Task: estimate the r²SCAN result for AgPt$_3$AlGa (Pmc2$_1$).
Answer: average bond length from Pt to its 12 closest atoms 2.808 Å

Q: What does PBEsol give for Au$_2$GeBi$_2$ (P$\bar{1}$)?
A: The minimum optical phonon frequency ω$_{min}$ at the Γ point (imaginary modes negative) is 23.18 1/cm.

Task: estimate the HSE06 result for a strontium substitutional on lanthanum (Sr$_\text{La}$) in LaGe$_2$NbO$_8$ (I$\bar{4}$) (substituted fraction x = 1/4) (remark: doubtful).
Answer: M$_{tot}$ per cell 0.000 μ_B and largest single-site spin moment (m$_{max}$) 0.025 μ_B

Task: estimate the r²SCAN result for GaVO$_4$ (gallium orthovanadate) (C2/m) (remark: doubtful).
Answer: conduction-band effective mass 1.93 m0

Task: estimate the r2SCAN+rVV10 result for the (001) surface of Y6CoCu5 (Immm) (7.2 Å film) (remark: doubtful).
Answer: density of electronic states g(E) within roughly 0.2 eV on either side of the Fermi level 0.820 states/eV per atom

Q: What does optB88-vdW give for a niobium substitutional on titanium (Nb$_\text{Ti}$) in cubic Laves phase TiCo$_2$ (substituted fraction x = 1/8) (remark: doubtful: it includes the strain energy of another functional's geometry)?
A: The ΔE$_{sub}$ is 0.55 eV.

Q: What does r²SCAN give for the (10-10) surface of IrRhPd (P-3m1) (7.0 Å film)?
A: The mean nearest-neighbour (NN) spacing is 2.624 Å, the slab thickness between the outermost nuclei is 6.166 Å and the minimum nearest-neighbour distance is 2.587 Å.

Task: estimate the r2SCAN+SOC result for a (100) slab of Ag$_2$CuInSe$_4$ (I$\bar{4}$2m) (7.1 Å slab).
Answer: electron work function 5.60 eV

Task: estimate the PBEsol result for CdHgZnSe3 (Cm).
Answer: minimum optical phonon frequency ω$_{min}$ at the Γ point (imaginary modes negative) 29.62 1/cm

Task: estimate the r²SCAN result for Ba$_2$SrGe$_6$ (Immm).
Answer: density of electronic states g(E) within roughly 0.2 eV on either side of the Fermi level 0.284 states/eV per atom

Q: What does r2SCAN+SOC give for Ti$_{15}$Te$_{10}$Br$_2$ (Cm) (near configuration) (remark: doubtful: it includes the strain energy of another functional's geometry)?
A: The pair interaction energy (negative = attractive) is 0.012 eV.

Task: estimate the r²SCAN result for Hg$_8$N$_4$I$_3$Cl (P$\bar{3}$m1) (remark: doubtful: the cell and its end members may not have kept one structure).
Answer: E$_{mix}$ (ref. Hg$_2$NCl and Hg$_2$NI, both P63/mmc) 1.987 meV per atom

Task: estimate the r²SCAN result for a (100) slab of Nb$_2$Ir$_2$In (P4/mbm) (3.8 Å slab).
Answer: surface energy σ 2.09 J/m2

Task: estimate the r²SCAN result for BeCdZn$_2$S$_4$ (Cm).
Answer: theoretical maximum bandgap in the neighbourhood of the Fermi energy 2.535 eV and theoretical HOMO-LUMO gap 2.535 eV

Task: estimate the revTPSS result for Cr12Pd3Rh (Fm-3) (remark: doubtful: it includes the strain energy of another functional's geometry).
Answer: enthalpy of formation 0.23 eV atom⁻¹

Q: What does M06-SX give for a selenium substitutional on phosphorus (Se$_\text{P}$) in LaCo$_2$SiP (I4mm) (substituted fraction x = 1/5)?
A: The M$_{tot}$ per cell is 8.592 μ_B and the largest single-site spin moment (m$_{max}$) is 1.150 μ_B.